Computed values

In experiments on CaO (Fm-3m), the mean surface energy is 1.31 J/m² (heat of solution). When calcium oxide (10-11) (space group P6_3/mmc) (8.3 Å thin film) is calculated with PBEsol, the surface energy σ is 1.2 J m-2.
We ran WC on Ge4S2SeTe (010) (space group P2_1/m) (7.8 Å thin film) (remark: doubtful: it includes the strain energy of another functional's geometry) and found that its surface energy σ is 0.3 J m-2.
We ran PBEsol+D3(BJ) on Ag9Cu (101) (space group P4/mmm) (8.5 Å thin film) (remark: doubtful: it includes the strain energy of another functional's geometry) and found that its surface energy σ is 2.0 J m-2.
When Ta6Cr5Mn (001) (space group Immm) (19.4 Å thin film) is calculated with SevenNet-0 (machine-learned potential), the surface energy σ is 3.0 J m-2.
When lacunar spinel Ti4GaS8 (001) (14.8 Å thin film) is calculated with SevenNet-l3i5 (machine-learned potential), the surface energy σ is 0.2 J m-2.
We ran WC on CoAgAl2 (110) (space group Fm-3m) (8.5 Å thin film) (remark: doubtful: it includes the strain energy of another functional's geometry) and found that its surface energy σ is 1.3 J m-2.
When barium stannate (11-20) (space group R-3) (5.7 Å thin film) is calculated with HSE06, the surface energy σ is 0.6 J m-2.
When SrPd4In6 (001) (space group I-42m) (10.0 Å thin film) is calculated with HSE06 (remark: doubtful: it includes the strain energy of another functional's geometry), the surface energy σ is 1.1 J m-2.